Computed values

Formula  Symmetry  Functional  Density of states N(E) averaged over approximately E_F ± 0.4 eV [states/eV per atom]
V3Se2  I4/mmm  LDA  0.772